{"formula": "fluorinated monoclinic ZrO2(-111), with 18.0 F per nm²", "case": "reaction ZrCl3* + F* + HCl(g) → ZrCl4* + HF(g) at a top Zr atom (originally bonded to 6 F; already out on the surface, 6.4 Å from its lattice site), in a rebuilt form of the surface, 1.33 nm² cell", "xc": "RPBE//r²SCAN+rVV10", "remark": "not checked against measurements; a state may be metastable; the surface has many rebuilt forms, and lower ones may exist; the surface is metastable, as it has a lower form", "reaction energy of the ligand's uptake [eV]": 0.83}
{"formula": "(10-10) surface of LaCl3", "case": "reaction La(NH2)* + Cl* + NH3(g) → La(NH2)2* + HCl(g) at a top La atom (originally bonded to 8 Cl), 1.96 nm² cell", "xc": "rev-vdW-DF2//r²SCAN+rVV10", "remark": "not checked against measurements", "reaction energy of the ligand's uptake [eV]": 1.27}
{"formula": "GaF3(01-12) at its fivefold site", "case": "reaction Ga(C2H5)* + F* + Zn(C2H5)2(g) → Ga(C2H5)2* + ZnF(C2H5)(g) at a top Ga atom (originally bonded to 5 F), 2.01 nm² cell", "xc": "r²SCAN+rVV10", "remark": "not checked against measurements; a state may be metastable", "reaction energy of the ligand's uptake [eV]": 0.99}
{"formula": "fluorinated rutile SnO2 (110) facet with 9.3 × 10¹⁴ F atoms/cm²", "case": "reaction Sn* + F* + Zn(C2H5)2(g) → Sn(C2H5)* + ZnF(C2H5)(g) at a top Sn atom (originally bonded to 5 O and 1 F), 1.29 nm² cell", "xc": "r²SCAN+rVV10", "remark": "not checked against measurements; a state may be metastable; sensitive to the slab's thickness", "reaction energy of the ligand's uptake [eV]": -0.86}